Relaxed structures from a DFT study of a Ga vacancy near the interface of Al2O3 on Ga-terminated GaAs(001)

They can include metastable forms and reference structures, such as a clean host or a free molecule. Learned potentials proposed many of the starting structures, and made any amorphous part.

A periodic cell (Al56As48Ga55H2O95, net moment 1 μB), relaxed in HSE06:
256
Lattice="11.3358 0 0 0 11.3358 0 -0.0466 0.1965 31.2178" pbc="T T T"
Ga 8.639 8.685 0.149
O 1.712 4.079 0.232
Ga 2.543 8.813 0.232
Ga 8.132 2.733 0.259
Ga 5.77 5.487 0.318
Ga 0.102 11.239 0.319
Ga 5.227 0.459 0.49
Ga 2.823 2.892 0.98
As 9.774 4.284 1.399
As 1.215 7.145 1.484
As 7.026 7.258 1.49
As 4.053 10.049 1.726
As 9.854 10.044 1.746
As 1.292 1.327 1.928
As 6.921 1.457 1.885
As 4.332 4.434 1.958
Ga 8.406 5.729 2.933
Ga 11.168 2.948 3.012
Ga 2.646 5.826 3.046
Ga 5.564 8.592 3.015
Ga 11.24 8.516 3.072
Ga 8.399 0.027 3.206
Ga 5.649 2.959 3.35
Ga 2.722 11.336 3.325
As 9.786 1.545 4.533
As 1.28 4.326 4.469
As 9.78 7.116 4.474
As 4.106 7.216 4.478
As 4.152 1.495 4.636
As 7.077 4.428 4.602
As 1.243 9.916 4.619
As 6.946 9.946 4.553
Ga 11.199 5.719 5.908
Ga 5.523 5.798 5.93
Ga 5.573 0.065 6.013
Ga 11.16 0.073 5.971
Ga 2.679 2.92 5.974
Ga 8.407 2.927 6.008
Ga 8.371 8.522 5.96
Ga 2.727 8.57 5.993
As 1.271 7.141 7.346
As 1.277 1.457 7.393
As 6.977 1.504 7.417
As 4.133 4.347 7.361
As 9.817 4.333 7.402
As 6.916 7.173 7.425
As 4.137 9.989 7.409
As 9.723 9.998 7.413
Ga 2.74 0.071 8.833
Ga 5.53 2.913 8.818
Ga 11.188 2.869 8.8
Ga 2.669 5.73 8.755
Ga 8.351 5.724 8.8
Ga 11.176 8.542 8.767
Ga 5.548 8.637 8.885
Ga 8.279 11.382 8.912
As 9.81 1.434 10.244
As 4.137 1.485 10.247
As 1.278 4.317 10.15
As 4.065 7.157 10.222
As 9.727 7.192 10.198
As 1.3 9.918 10.231
As 6.952 4.326 10.251
As 6.783 10.08 10.434
Ga 11.204 5.751 11.509
Ga 2.683 2.921 11.56
Ga 11.28 0.081 11.709
Ga 8.365 2.841 11.659
Ga 5.571 5.802 11.686
Ga 8.336 8.625 11.654
As 2.82 8.654 11.762
Ga 5.197 0.082 12.066
As 9.887 4.292 12.939
As 4.137 4.306 12.962
As 1.301 7.099 12.978
As 1.46 1.457 13.067
As 6.914 7.294 13.11
As 9.86 9.957 13.069
As 6.978 1.444 13.151
Ga 3.343 11.377 14.12
Ga 8.502 5.796 14.251
Ga -0.009 2.94 14.428
Ga 5.54 2.971 14.444
Ga 2.808 5.7 14.434
Ga 0.051 8.643 14.497
Ga 8.449 11.318 14.527
Ga 5.442 8.771 14.627
As 7.052 4.458 15.604
As 1.812 10.002 15.63
As 9.939 1.465 15.801
As 9.896 7.076 15.802
As 4.176 1.604 15.944
As 1.384 4.314 15.933
As 4.019 7.174 15.905
As 7.125 9.963 16.121
Ga 0.387 0.182 16.884
Ga 8.291 2.882 16.896
Ga 5.68 5.835 17.054
Ga 5.872 0.419 17.236
Ga 0.206 5.987 17.313
Ga 8.258 8.052 17.343
Ga 2.452 2.721 17.568
Ga 2.706 8.576 17.641
O 7.052 1.794 17.894
O 0.957 7.691 17.873
O 6.719 7.175 17.952
O 1.369 1.24 18.146
H 5.07 4.777 18.057
O 11.271 10.407 18.338
O 8.755 3.703 18.456
O 4.367 8.401 18.634
O 4.838 11.245 18.694
O 9.488 8.019 18.85
Al 11.168 8.715 18.784
O 11.296 5.094 18.915
O 2.879 3.878 18.978
O 2.371 9.987 19.182
Al 7.585 2.455 19.501
Al 5.859 7.632 19.536
Al 1.172 11.298 19.508
Al 10.065 3.892 19.68
Al 4.063 9.757 19.771
Al 5.253 0.791 20.117
O 6.42 3.789 20.079
Al 4.419 4.044 20.07
Al 1.418 4.756 20.115
O 4.967 6.069 20.229
O 6.962 0.762 20.323
O 9.164 2.327 20.32
O 0.377 3.178 20.336
O 1.918 6.598 20.277
O 7.385 6.925 20.398
O 6.107 9.315 20.444
Al 8.926 7.702 20.562
O 0.031 8.61 20.565
O 4.388 2.231 20.692
O 10.919 11.284 20.721
Al 7.253 5.217 20.807
O 9.071 4.93 20.856
O 1.885 0.884 20.978
Al 3.504 6.705 21.028
O 3.864 8.454 21.149
O 8.778 9.381 21.091
Al 7.368 10.505 21.203
O 4.313 11.018 21.18
Al 9.765 1.121 21.335
O 3.113 4.651 21.257
Al 0.607 7.079 21.395
Al 0.924 2.204 21.648
O 0.335 5.301 21.64
Al 10.448 9.807 21.565
Al 3.414 1.184 21.809
O 9.931 7.155 22.033
O 8.6 0.246 22.228
Al 5.049 9.282 22.235
Al 10.019 5.274 22.381
O 6.78 5.214 22.525
O 10.796 1.839 22.602
O 2.186 2.737 22.801
O 6.501 10.332 22.84
O 3.57 6.557 22.898
Al 3.003 4.476 23.014
O 1.08 7.689 23.004
O 6.056 7.88 23.038
O 6.694 2.114 23.269
O 9.042 3.858 23.307
Al 5.41 6.191 23.32
O 10.782 9.699 23.302
O 4.006 0.855 23.451
Al 7.25 3.801 23.507
O 4.648 4.38 23.611
O 3.744 9.41 23.592
Al 7.682 0.348 23.752
Al 10.682 7.632 23.808
Al 2.675 7.921 23.777
Al 9.858 2.452 23.979
O 10.647 5.836 24.015
Al 7.15 8.867 24.093
O 1.507 0.688 24.266
Al 5.353 1.62 24.276
Al 3.097 10.899 24.444
O 2.045 4.435 24.536
Al 0.397 10.668 24.467
Al 1.55 2.571 24.594
O 8.263 10.192 24.571
O 8.783 7.813 24.683
O 8.779 1.398 24.835
O 11.17 3.087 24.938
O 1.784 9.696 25.006
O 5.309 6.289 25.074
O 6.439 0.497 25.211
O 6.826 4.217 25.153
Al 5.016 4.46 25.399
Al 10.868 4.803 25.382
O 4.686 2.65 25.512
O 2.335 7.184 25.452
O 11.039 8.184 25.549
Al 9.498 9.378 25.498
O 6.123 8.959 25.627
O 10.623 10.774 25.821
O 4.002 11.399 25.927
Al 2.246 5.46 25.99
Al 1.35 8.468 26.21
O 9.394 5.129 26.322
Al 5.855 7.335 26.341
Al 7.799 1.15 26.411
O 2.028 2.298 26.363
Al 5.653 10.526 26.372
Al 8.96 7.097 26.491
Al 3.705 1.731 26.592
O 3.754 4.873 26.629
Al 7.606 4.57 26.713
O 0.629 5.228 26.713
O 7.341 6.506 26.819
O 7.917 2.777 27.035
O 8.888 8.909 27.092
Al 10.533 11.081 27.55
O 4.61 7.239 27.583
O 6.675 11.496 27.614
O 2.08 9.017 27.743
O 9.071 0.681 27.794
Al 0.855 2.296 27.756
O 6.04 4.531 27.783
O 4.823 9.84 27.845
O 0.689 0.554 28.018
O 10.666 3.161 27.979
O 9.95 6.913 27.98
Al 10.398 5.17 28.078
O 4.336 1.676 28.213
Al 4.496 5.539 28.247
Al 9.006 2.651 28.421
Al 3.735 8.542 28.387
O 11.002 9.699 28.515
O 8.61 4.512 28.727
Al 9.656 8.54 28.756
Al 4.822 11.317 28.764
Al 1.415 10.35 28.913
O 1.848 2.833 29.106
O 3.024 5.368 29.103
Al 7.679 11.453 29.213
Al 6.935 4.856 29.276
O 3.012 11.286 29.28
Al 3.117 1.71 29.522
O 0.083 5.338 29.573
O 5.667 6.023 29.726
O 8.406 9.839 29.71
Al 1.701 4.57 29.777
O 8.278 1.845 29.872
O 3.481 8.479 30.061
O 5.989 11.451 30.086
H 10.739 0.948 30.405
O 9.758 7.712 30.459
O 1.161 10.148 30.701
O 6.888 4.22 30.91
O 3.897 1.954 31.058
Ga 10.832 6.242 31.131

A periodic cell (Al56As48Ga55H2O95, charge -1), relaxed in HSE06:
256
Lattice="11.3358 0 0 0 11.3358 0 -0.0466 0.1965 31.2178" pbc="T T T"
O 1.738 4.085 0.229
Ga 8.668 8.697 0.154
Ga 2.567 8.824 0.227
Ga 8.162 2.747 0.256
Ga 5.8 5.501 0.322
Ga 0.132 11.256 0.317
Ga 5.261 0.471 0.485
Ga 2.86 2.906 0.976
As 9.812 4.292 1.382
As 1.255 7.153 1.47
As 7.066 7.266 1.484
As 4.098 10.054 1.704
As 9.894 10.055 1.74
As 1.337 1.335 1.92
As 6.96 1.462 1.871
As 4.368 4.444 1.954
Ga 8.459 5.74 2.923
Ga 11.216 2.966 2.999
Ga 2.69 5.845 3.044
Ga 5.608 8.603 3.01
Ga 11.294 8.53 3.063
Ga 8.447 0.043 3.199
Ga 5.697 2.967 3.338
Ga 2.785 11.347 3.308
As 9.841 1.562 4.512
As 1.323 4.348 4.452
As 9.846 7.118 4.451
As 4.161 7.225 4.468
As 6.998 9.959 4.533
As 4.205 1.509 4.62
As 7.136 4.431 4.576
As 1.32 9.921 4.592
Ga 11.254 0.098 5.932
Ga 11.263 5.742 5.921
Ga 5.59 5.8 5.915
Ga 8.44 8.532 5.926
Ga 5.628 0.077 5.999
Ga 2.733 2.948 5.955
Ga 8.472 2.949 5.997
Ga 2.783 8.573 5.999
As 4.19 4.363 7.338
As 9.846 9.995 7.33
As 1.335 1.5 7.366
As 7.043 1.522 7.386
As 9.879 4.345 7.401
As 1.341 7.143 7.357
As 7.006 7.166 7.377
As 4.197 10.01 7.385
Ga 2.749 0.058 8.82
Ga 8.452 0.064 8.791
Ga 5.578 2.929 8.798
Ga 11.28 2.913 8.823
Ga 2.796 5.789 8.806
Ga 8.431 5.756 8.815
Ga 5.579 8.58 8.833
Ga 11.3 8.613 8.799
As 9.883 1.449 10.222
As 4.2 1.477 10.202
As 1.36 4.353 10.176
As 6.985 4.354 10.229
As 9.864 7.175 10.192
As 4.064 7.3 10.25
As 7.021 10.025 10.198
As 1.463 9.889 10.253
Ga 2.752 2.909 11.566
Ga 0.027 5.832 11.646
Ga 8.436 8.598 11.599
Ga 8.403 2.858 11.674
Ga 5.531 5.862 11.66
Ga 5.563 11.35 11.698
Ga 0.025 11.352 11.692
As 9.907 4.32 12.912
As 1.509 7.301 12.867
As 4.068 9.856 12.866
As 4.118 4.359 12.968
As 6.979 1.446 13.102
As 1.408 1.509 13.066
As 6.973 7.274 13.056
As 9.891 9.942 13.059
Ga 8.486 5.757 14.249
Ga 5.474 2.949 14.415
Ga 11.281 2.978 14.437
Ga 2.675 5.774 14.389
Ga 0.051 8.497 14.436
Ga 2.979 11.417 14.394
Ga 5.473 8.713 14.532
Ga 8.437 11.302 14.494
As 6.984 4.441 15.582
As 9.875 1.481 15.79
As 9.839 7.049 15.816
As 4.009 7.189 15.849
As 1.587 9.956 15.759
As 1.358 4.316 15.95
As 4.11 1.63 15.988
As 7.074 9.952 16.071
Ga 8.219 2.879 16.892
Ga 0.236 0.181 16.966
Ga 5.614 5.837 17.04
Ga 5.814 0.394 17.218
Ga 0.148 5.966 17.316
Ga 8.206 8.031 17.33
Ga 2.376 2.72 17.591
Ga 2.668 8.533 17.61
O 6.992 1.775 17.901
O 0.913 7.661 17.904
O 6.664 7.17 17.957
H 5.013 4.783 18.059
O 1.284 1.237 18.187
O 11.164 10.412 18.43
O 8.705 3.675 18.465
O 4.302 8.381 18.659
O 4.798 11.203 18.69
Al 11.126 8.702 18.797
O 11.247 5.076 18.929
O 9.438 8.018 18.853
O 2.817 3.874 19.01
O 2.298 9.987 19.233
Al 7.547 2.439 19.501
Al 5.821 7.625 19.54
Al 1.117 11.294 19.546
Al 10.023 3.875 19.686
Al 3.98 9.739 19.78
Al 5.221 0.762 20.098
O 6.383 3.778 20.086
Al 4.383 4.029 20.072
Al 1.377 4.744 20.113
O 4.946 6.066 20.242
O 6.927 0.741 20.327
O 9.125 2.31 20.332
O 1.891 6.58 20.289
O 0.332 3.168 20.359
O 7.356 6.916 20.398
O 6.078 9.294 20.47
Al 8.895 7.696 20.564
O -0.017 8.586 20.582
O 4.361 2.209 20.677
Al 7.217 5.21 20.804
O 10.902 11.282 20.783
O 9.036 4.915 20.865
O 1.857 0.889 21.007
Al 3.477 6.686 21.036
O 8.746 9.372 21.111
O 3.819 8.441 21.172
Al 7.338 10.496 21.21
O 4.284 11.002 21.183
O 3.105 4.647 21.277
Al 9.739 1.122 21.359
Al 0.583 7.068 21.402
Al 10.415 9.793 21.581
Al 0.899 2.208 21.672
O 0.305 5.294 21.651
Al 3.398 1.169 21.803
O 9.89 7.142 22.049
O 8.569 0.242 22.236
Al 5.028 9.273 22.226
Al 9.989 5.271 22.385
O 6.756 5.21 22.528
O 10.769 1.842 22.628
O 2.155 2.752 22.823
O 3.549 6.548 22.915
O 6.477 10.327 22.852
Al 2.985 4.481 23.029
O 1.057 7.685 23.01
O 6.036 7.875 23.042
O 6.677 2.116 23.27
O 9.022 3.861 23.32
Al 5.391 6.188 23.323
O 10.752 9.685 23.321
O 3.986 0.859 23.451
Al 7.231 3.802 23.508
O 4.631 4.374 23.626
O 3.728 9.41 23.598
Al 7.66 0.35 23.758
Al 10.656 7.626 23.813
Al 2.656 7.922 23.776
Al 9.839 2.461 23.999
O 10.632 5.832 24.021
Al 7.129 8.873 24.086
O 1.491 0.688 24.273
Al 5.334 1.625 24.273
Al 3.081 10.898 24.444
Al 0.38 10.668 24.465
Al 1.534 2.575 24.603
O 2.027 4.445 24.555
O 8.242 10.195 24.58
O 8.774 7.816 24.684
O 8.761 1.398 24.841
O 11.157 3.088 24.957
O 1.764 9.695 25.005
O 5.306 6.286 25.079
O 6.419 0.503 25.21
O 6.819 4.215 25.158
Al 5.011 4.459 25.408
Al 10.872 4.809 25.387
O 4.678 2.65 25.518
O 2.326 7.189 25.459
Al 9.484 9.381 25.495
O 11.023 8.175 25.561
O 6.112 8.96 25.626
O 10.611 10.776 25.82
O 3.987 11.397 25.926
Al 2.245 5.467 26.004
Al 1.337 8.469 26.213
O 9.395 5.132 26.325
Al 5.858 7.336 26.338
Al 7.791 1.152 26.413
O 2.023 2.299 26.367
Al 5.646 10.529 26.365
Al 8.965 7.102 26.493
Al 3.699 1.728 26.593
O 3.753 4.876 26.637
Al 7.609 4.573 26.712
O 0.626 5.236 26.726
O 7.344 6.508 26.817
O 7.918 2.78 27.036
O 8.885 8.912 27.094
Al 10.533 11.081 27.548
O 4.615 7.243 27.582
O 6.68 11.494 27.607
O 2.083 9.021 27.739
O 9.072 0.683 27.793
Al 0.857 2.297 27.763
O 6.044 4.534 27.785
O 4.824 9.846 27.84
O 0.69 0.555 28.015
O 10.671 3.162 27.984
O 9.949 6.916 27.984
Al 10.404 5.176 28.081
O 4.345 1.679 28.209
Al 4.504 5.546 28.252
Al 9.011 2.656 28.42
Al 3.739 8.546 28.378
O 11.009 9.699 28.507
O 8.617 4.516 28.724
Al 9.66 8.545 28.757
Al 4.829 11.32 28.763
Al 1.421 10.354 28.91
O 1.859 2.837 29.104
O 3.028 5.381 29.1
Al 7.692 11.457 29.208
Al 6.944 4.861 29.275
O 3.019 11.295 29.274
Al 3.131 1.718 29.524
O 0.096 5.343 29.569
O 5.678 6.028 29.725
O 8.421 9.845 29.707
Al 1.712 4.575 29.777
O 8.29 1.85 29.868
O 3.497 8.489 30.051
O 6.007 11.455 30.075
H 10.77 0.966 30.402
O 9.782 7.723 30.457
O 1.177 10.152 30.694
O 6.91 4.229 30.908
O 3.93 1.966 31.046
Ga 10.859 6.256 31.131

A periodic cell (Al56As48Ga55H2O95, charge -1, net moment 2 μB), relaxed in HSE06:
256
Lattice="11.3358 0 0 0 11.3358 0 -0.0466 0.1965 31.2178" pbc="T T T"
O 1.737 4.082 0.23
Ga 8.668 8.696 0.156
Ga 2.566 8.824 0.23
Ga 8.162 2.744 0.26
Ga 5.801 5.499 0.326
Ga 0.133 11.256 0.322
Ga 5.259 0.47 0.486
Ga 2.858 2.904 0.979
As 9.812 4.29 1.391
As 1.254 7.151 1.477
As 7.066 7.265 1.489
As 4.098 10.053 1.709
As 9.893 10.054 1.744
As 1.336 1.334 1.927
As 6.958 1.46 1.877
As 4.368 4.441 1.958
Ga 8.458 5.74 2.931
Ga 11.216 2.964 3.009
Ga 5.607 8.601 3.015
Ga 2.692 5.844 3.05
Ga 11.292 8.53 3.067
Ga 8.445 0.04 3.206
Ga 5.695 2.965 3.345
Ga 2.783 11.344 3.313
As 9.843 1.557 4.52
As 1.326 4.346 4.462
As 9.844 7.12 4.461
As 4.159 7.226 4.475
As 6.996 9.955 4.542
As 4.202 1.507 4.629
As 7.131 4.433 4.583
As 1.32 9.917 4.598
Ga 11.257 0.092 5.939
Ga 11.266 5.745 5.928
Ga 5.584 5.802 5.923
Ga 8.436 8.53 5.937
Ga 5.623 0.072 6.009
Ga 2.733 2.944 5.966
Ga 8.47 2.947 5.996
Ga 2.781 8.572 6.006
As 4.186 4.367 7.349
As 9.849 9.991 7.34
As 1.337 1.49 7.378
As 7.04 1.52 7.384
As 9.879 4.345 7.397
As 1.344 7.148 7.375
As 6.995 7.169 7.39
As 4.19 10.002 7.404
Ga 2.771 0.072 8.834
Ga 8.454 0.071 8.784
Ga 5.585 2.93 8.794
Ga 11.27 2.909 8.814
Ga 8.427 5.746 8.807
Ga 2.773 5.768 8.815
Ga 5.592 8.6 8.85
Ga 11.278 8.59 8.808
As 4.209 1.491 10.213
As 9.862 1.469 10.22
As 1.348 4.338 10.182
As 7.004 4.335 10.226
As 9.846 7.165 10.198
As 7.034 10.037 10.206
As 4.145 7.207 10.255
As 1.363 9.982 10.256
Ga 2.749 2.91 11.575
Ga -0.005 5.803 11.633
Ga 8.435 8.599 11.608
Ga 11.301 0.08 11.697
Ga 8.402 2.86 11.659
Ga 5.591 5.802 11.658
Ga 5.59 11.377 11.693
As 9.894 4.311 12.929
As 1.471 7.265 12.858
As 4.099 9.891 12.855
As 4.135 4.344 12.97
As 1.393 1.526 13.075
As 6.991 1.459 13.114
As 6.985 7.262 13.06
As 9.877 9.959 13.063
Ga 8.491 5.763 14.253
Ga 5.478 2.944 14.416
Ga 11.282 2.986 14.445
Ga 2.713 5.773 14.364
Ga 0.052 8.536 14.415
Ga 2.955 11.421 14.364
Ga 5.475 8.687 14.507
Ga 8.433 11.308 14.497
As 6.989 4.442 15.586
As 9.874 1.484 15.799
As 9.856 7.057 15.805
As 1.591 9.965 15.757
As 1.37 4.332 15.938
As 4.009 7.193 15.85
As 4.11 1.618 15.975
As 7.063 9.95 16.057
Ga 8.217 2.879 16.891
Ga 0.237 0.185 16.96
Ga 5.618 5.841 17.032
Ga 5.812 0.39 17.212
Ga 0.158 5.972 17.31
Ga 8.21 8.036 17.317
Ga 2.385 2.722 17.578
Ga 2.669 8.541 17.608
O 6.987 1.774 17.899
O 6.67 7.174 17.949
O 0.918 7.668 17.902
H 5.019 4.792 18.058
O 1.29 1.241 18.181
O 11.168 10.416 18.427
O 8.703 3.675 18.465
O 4.305 8.379 18.654
O 4.801 11.2 18.688
O 9.439 8.021 18.846
Al 11.126 8.706 18.793
O 11.251 5.075 18.921
O 2.822 3.873 19.002
O 2.305 9.989 19.223
Al 7.548 2.439 19.498
Al 5.826 7.624 19.533
Al 1.122 11.298 19.538
Al 10.024 3.876 19.682
Al 3.986 9.738 19.776
Al 5.223 0.762 20.094
O 6.383 3.779 20.084
Al 4.386 4.028 20.067
Al 1.379 4.743 20.107
O 4.949 6.069 20.241
O 6.929 0.74 20.325
O 9.126 2.31 20.33
O 1.892 6.58 20.285
O 0.334 3.169 20.356
O 7.36 6.916 20.393
O 6.078 9.293 20.466
Al 8.897 7.698 20.558
O -0.017 8.586 20.579
O 4.362 2.208 20.673
Al 7.218 5.21 20.801
O 10.904 11.283 20.781
O 9.037 4.915 20.862
O 1.858 0.889 21.002
Al 3.478 6.689 21.031
O 8.748 9.373 21.107
O 3.817 8.443 21.169
Al 7.339 10.496 21.209
O 4.287 11.002 21.181
O 3.106 4.646 21.271
Al 9.74 1.121 21.357
Al 0.584 7.068 21.398
O 0.306 5.295 21.647
Al 10.417 9.794 21.578
Al 0.899 2.207 21.668
Al 3.4 1.167 21.799
O 9.891 7.143 22.046
O 8.57 0.242 22.236
Al 5.027 9.274 22.223
Al 9.99 5.272 22.382
O 6.757 5.21 22.526
O 10.769 1.843 22.625
O 2.155 2.752 22.82
O 3.549 6.548 22.91
O 6.477 10.326 22.851
Al 2.985 4.48 23.025
O 1.058 7.686 23.007
O 6.035 7.876 23.04
O 6.677 2.116 23.27
O 9.022 3.862 23.319
Al 5.391 6.189 23.32
O 10.752 9.686 23.32
O 3.986 0.859 23.449
Al 7.231 3.802 23.507
O 4.631 4.374 23.622
O 3.728 9.41 23.596
Al 7.66 0.35 23.757
Al 10.657 7.627 23.81
Al 2.657 7.921 23.772
Al 9.839 2.461 23.997
O 10.632 5.833 24.019
Al 7.128 8.873 24.085
O 1.49 0.688 24.272
Al 5.334 1.624 24.272
Al 3.08 10.898 24.443
Al 0.379 10.668 24.465
Al 1.534 2.575 24.601
O 2.028 4.444 24.552
O 8.241 10.195 24.58
O 8.773 7.816 24.685
O 8.762 1.398 24.841
O 11.156 3.089 24.955
O 1.764 9.697 25.005
O 5.304 6.286 25.076
O 6.419 0.503 25.211
O 6.817 4.214 25.158
Al 5.008 4.459 25.404
Al 10.87 4.809 25.386
O 4.676 2.65 25.516
O 2.327 7.189 25.456
Al 9.484 9.38 25.496
O 11.023 8.175 25.559
O 6.111 8.959 25.626
O 10.611 10.775 25.82
O 3.987 11.397 25.925
Al 2.244 5.467 26.002
Al 1.337 8.469 26.212
O 9.394 5.132 26.325
Al 5.856 7.335 26.337
Al 7.791 1.151 26.413
O 2.022 2.299 26.366
Al 5.645 10.529 26.366
Al 8.963 7.101 26.493
Al 3.697 1.727 26.592
O 3.753 4.876 26.636
Al 7.606 4.572 26.713
O 0.626 5.236 26.724
O 7.342 6.508 26.816
O 7.917 2.78 27.038
O 8.885 8.912 27.095
Al 10.532 11.08 27.549
O 4.615 7.242 27.583
O 6.678 11.494 27.608
O 2.081 9.02 27.739
O 9.071 0.682 27.795
Al 0.856 2.296 27.763
O 6.044 4.533 27.788
O 4.823 9.845 27.841
O 0.689 0.554 28.016
O 10.67 3.161 27.984
O 9.947 6.915 27.985
Al 10.402 5.174 28.082
O 4.343 1.678 28.208
Al 4.504 5.544 28.253
Al 9.01 2.655 28.421
Al 3.738 8.546 28.379
O 11.008 9.699 28.51
O 8.617 4.515 28.727
Al 9.66 8.544 28.759
Al 4.829 11.32 28.763
Al 1.42 10.353 28.912
O 1.857 2.835 29.104
O 3.029 5.378 29.102
Al 7.691 11.456 29.21
Al 6.943 4.859 29.278
O 3.018 11.293 29.275
Al 3.129 1.716 29.524
O 0.095 5.341 29.571
O 5.678 6.026 29.729
O 8.421 9.844 29.709
Al 1.711 4.574 29.778
O 8.29 1.849 29.871
O 3.494 8.488 30.053
O 6.005 11.455 30.076
H 10.774 0.967 30.406
O 9.781 7.722 30.459
O 1.176 10.152 30.697
O 6.911 4.227 30.911
O 3.927 1.964 31.047
Ga 10.858 6.254 31.134
